arsenic defect in Al9Ga27N36 / HSE06 with charge correction, and PBE+U band edges corrected to HSE06 / level above the valence edge 0.7247 eV
tetragonal Ac1 Be1 Si1 in I4_1md / r2SCAN / formation energy -0.44 eV per atom
monoclinic Cl4 N3 Na5 in C2/m / r2SCAN / formation energy -1.43 eV per atom
Sn in Si(001) at +4% strain under Br at Δμ = −0.7 eV / r2SCAN / surface energy 0.991 J/m² / clearing potential -1.12 eV / mean surface stress 0.125 N/m / distance to a phase boundary 0.37 eV
AcAlN2 in P4/nmm, (210) surface / r2SCAN+rVV10 (remark: perhaps lowered by a distortion) / surface energy 1.18 J/m²
trigonal Al1 Ge1 Se1 in P-3m1 / HSE06 / calculated least direct gap 1.45 eV
orthorhombic Al3 In1 N4 in Pmn2_1 / HSE06 / calculated band gap 3.93 eV
zincblende ZnTe / r2SCAN+rVV10 / magnetic moment 0.00 μB per atom
rhombohedral Ge1 I2 in R-3 / DD-r2SCANH with spin-orbit coupling / excess of the least direct gap over the band gap by DD-r2SCANH 0.59 eV
rhombohedral In1 O6 Y3 in R3, NM calculation / r2SCAN / volume 14.5 Å³ per atom
surface of NC–Si–NH–Si–F dimers at an applied strain of +1.5% / VASP (PBE, half hole) / N 1s shift -0.88 eV / Si 2p shift of the right atom 1.52 eV
tetragonal Cd1 Ga2 S4 in P-42m, (100) face / r2SCAN+rVV10 / semilocal ionisation energy 7.50 eV / semilocal electron affinity 5.16 eV
CuGaO2 grown at 1100 °C (anion share 0.75, Cu share 1) with Mg at a doping level of 10^20.4 cm⁻³ / our DFT code (r2SCAN) (remark: a lower limit) / log10 of the solubility per cm³ 21.50
ThZr3ICl3 in Pm / optB86b-vdW / magnetic moment 0.00 μB per atom
rhombohedral I6 K3 Y1 in R3 / r2SCAN+rVV10 / volume 45.9 Å³ per atom
triclinic Er4VHO3(C2O4)2(HPO3)3·8H2O in P1 / r2SCAN / formation energy -1.79 eV per atom
YTeF in P4/nmm / r2SCAN / formation energy -2.84 eV per atom
trigonal In1 O8 Rb1 W2 in P-3m1 / r2SCAN / calculated band gap 5.23 eV
tetragonal Ba1 La2 Mg1 O5 in I4/mcm, compare: mixture / PBE / volume in PBE 15.72 Å³ per atom / formation energy in PBE -3.012 eV per atom
hexagonal Al1 Cu6 Ga1 in P-6m2 / r2SCAN / formation energy -0.15 eV per atom
cubic Ag1 Cu4 La1 in F-43m / r2SCAN / calculated band gap 0.00 eV
SnS doped to 10^19 cm⁻³ with thallium and grown at 500 °C with the anion chemical potential a fraction 1 of the way from the anion-poor to the anion-rich limit / HSE (33% exact exchange) / acceptor level 0.00138 eV
Mn2Ni3Sn2 in P-4m2, (111) surface / RPBE / adsorption energy of H by RPBE -0.52 eV
chalcopyrite CdSiAs2 / r2SCAN / magnetic moment 0.00 μB per atom
tetragonal Re2 Si3 Zn1 in P4/nmm / a learned potential, on a structure that the potential relaxed and DFT didn't / volume by a learned potential, on a structure that it relaxed and DFT didn't 13.32 Å³ per atom / formation energy by a learned potential, on a structure that it relaxed and DFT didn't -0.227 eV per atom / energy above rivals by a learned potential, on a structure that it relaxed and DFT didn't 87 meV per atom
monoclinic N2 Nd4 Se3 in C2/m, (20-1) face / r2SCAN (remark: 4f levels left out) / ionization energy 5.20 eV
GaAs with 2×10¹³ cm⁻³ Ge at +0.315% strain / VASP (r2SCAN) (remark: the next with an even envelope) / splitting to the next level 12.9 meV
tetragonal Np1 O3 in I4/mcm / r2SCAN / density 6.60 g/cm³ / cohesive energy 6.19 eV/atom
rhombohedral Ca1 Lu2 Se4 in R-3m / HSE06+D3 / calculated least direct gap 3.12 eV / density 6.60 g/cm³ / energy above competing phases 58 meV/atom; vs measured: Ca1 Lu2 Se4 (rhombohedral): density = 6.1 g/cm³ (X-ray)
triclinic Al1 Nd3 O12 Ti3 in P1 / r2SCAN / density 5.88 g/cm³ / energy above competing phases 50 meV/atom
CsYZn2Se4 in P-3m1, (0001) surface / r2SCAN+rVV10 / surface energy 0.52 J/m²
Ru: the Ru(0001) surface with 1 N, 1 O, 1 Ru and 1 H added, structure 911a2d / r2SCAN / energy from the start -1.79 eV